{"compound": "amorphous-phase InGaZnO4", "system": "O atom (bonded to 3 Ga; 3.32 Å from the defect) at an O vacancy (charge 0; the missing O was bonded to 1 In, 1 Ga and 2 Zn; nearest metals In at 1.7 Å, Zn at 1.9 Å, Zn at 2.1 Å, Ga at 2.6 Å and In at 3.3 Å)", "method": "r²SCAN", "remark": "not checked against measurements; a learned potential made the glass; with the core hole its sign may differ", "O 1s binding energy shift without final-state effects, relative to the O average in the defect-free film [eV]": 0.75, "defect-induced initial-state shift in the O 1s binding energy of the same atom [eV]": -0.05}
{"compound": "bare monoclinic HfO2(001)", "system": "ordered monolayer of the phosphonic acid C12H11O3P (R-PO(OH)2 → RPO3H* + H*, R = biphenyl-4-yl, H* on a surface anion), 2.53 molecules per nm², 2 per cell", "method": "BEEF-vdW on rev-vdW-DF2 geometries", "remark": "this kind of calculation missed its lab check; such changes were mostly too negative; protons moved, so the layer isn't quite the equation's product; includes a rearrangement of the surface", "ΔWF upon coating (vacuum-level offset, band bending not included) [eV]": -0.88}
{"compound": "pseudomorphic In0.5Ga0.5P on GaAs(001)", "system": "As atom (bonded to 4 Ga at 2.45 to 2.46 Å; 2.1 Å into the GaAs from the interface) in a stack", "method": "PBEsol ΔSCF on HSE06 geometries", "remark": "atoms' shifts narrowly missed their lab check; one small model of the interface; the alloy is an ordered stand-in", "As 3d chemical shift from the average binding energy in the bulk-like region of the GaAs [eV]": 0.00, "As 3d XPS shift (initial-state part, referenced to the average peak position inside the GaAs) [eV]": -0.01, "final-state contribution to the As 3d core-level shift relative to the mean line inside the GaAs [eV]": 0.01}
{"compound": "one aluminum atom replacing silicon in the outermost plane of the silicon-terminated (111) face of TiSi2 in the C54 structure", "system": "a < b < c setting", "method": "rev-vdW-DF2", "remark": "this method missed its lab check on pure metals; the clean surface is partly reconstructed", "substitution energy of Al for Si relative to bulk Al and bulk Si [eV]": 0.23, "segregation energy relative to the equivalent site 4.4 Å below the surface (negative if this site is favored) [eV]": -0.08}
{"compound": "gaseous Ti(OMe)2", "system": "name: dimethoxotitanium", "method": "ωB97M-V without VV10//ωB97X-D3(BJ)", "permanent electric dipole moment [D]": 0.21}
{"compound": "monoclinic gallium sesquioxide", "system": "vacancy-N pair (v_O–N_O), charge 0, spin 1/2, on the O site with 3 Ga at a mean 1.91 Å and the O site with 4 Ga at a mean 2.01 Å, about Cs symmetry, nucleus: N with 4 Ga at 1.91 to 1.98 Å, part of the defect, 4.16 Å from the atom with the most spin", "method": "HSE06", "remark": "this charge is never the stable one", "a_iso(¹⁴N) [MHz]": 12.3, "b(¹⁴N) in A∥ = a + 2b [MHz]": 1.40, "¹⁴N nuclear quadrupole coupling constant [MHz]": 1.32, "quadrupolar asymmetry parameter ηQ": 0.79, "spin-up minus spin-down electron count in the atom's Voronoi cell [electrons]": 0.029, "PAW-sphere s spin population of the atom [electrons]": 0.004}
{"compound": "gas-phase ion-pair formation e⁻ + SnCp → Sn⁺ + Cp⁻ + e⁻", "method": "PBE0-D3(BJ)//ωB97X-D3(BJ)", "remark": "not checked against measurements", "minimum energy thermochemically required for the reaction at 0 K [eV]": 7.82}
{"compound": "cubic Ir (iridium)", "space_group": "Fm-3m", "system": "substitutional Sc on the Ir site at the maximum of the generalized stacking fault energy (GSFE) curve for 1/6[11-2] slip on the (111) plane", "method": "r²SCAN", "remark": "not checked against measurements", "ΔE_seg (site adjacent to the fault plane, nearest position, negative = segregation favored) [eV]": -0.179, "Δγ per 1% of sites (dilute random solution estimate) [mJ/m²]": -13.0}